Calculated properties

C17H16ClCuN3O2 (P21, monoclinic) | r2SCAN+rVV10 | formation energy per atom: -0.17 eV/atom
AgCuSc2 (Fm-3m, cubic) | DFT (r2SCAN) | formation energy per atom: -0.24 eV/atom
Cr2MoV2 (R-3m, rhombohedral) | DFT (r2SCAN) | formation energy per atom: 0.04 eV/atom
V2O5 (Cmcm, orthorhombic) | r2SCAN+rVV10 | formation energy per atom: -2.45 eV/atom; vs measured: V2O5 (Pmmn): formation enthalpy = -1600 kJ/mol (298 K)
MnLaPN (P4/nmm, tetragonal) | DFT (r2SCAN) | formation energy per atom: -1.24 eV/atom
Ir3PaK2O12 (C2, monoclinic) | DFT (r2SCAN) | formation energy per atom: -1.54 eV/atom
Zn2CaSb2 (P-3m1, trigonal) | r2SCAN+rVV10 | formation energy per atom: -0.55 eV/atom
MnTlIBr2 (P21/m, monoclinic) | r2SCAN+U+rVV10 | formation energy per atom: -0.98 eV/atom
Cr8ZnAg3Se16 (R3m, rhombohedral) | DFT (r2SCAN) | formation energy per atom: -0.70 eV/atom
NpCa2Na3S6 (C2/m, monoclinic) | DFT (r2SCAN) | formation energy per atom: -1.84 eV/atom
RhFeF (P2/m, monoclinic) | DFT (r2SCAN) | formation energy per atom: -0.86 eV/atom
AlZr2Sc (Cmcm, orthorhombic) | DFT (r2SCAN) | formation energy per atom: -0.26 eV/atom
Mg5TiO10B2 (Pmc21, orthorhombic) | DFT (r2SCAN) | formation energy per atom: -2.94 eV/atom
MgCu5Zn7 (Imm2) | DFT (r2SCAN) | formation energy per atom: -0.12 eV/atom
C16H14O6Zn (P21, monoclinic) | r2SCAN+rVV10 | formation energy per atom: -0.40 eV/atom
YbCmTe3 (Cmcm, orthorhombic) | r2SCAN+rVV10 | formation energy per atom: -1.49 eV/atom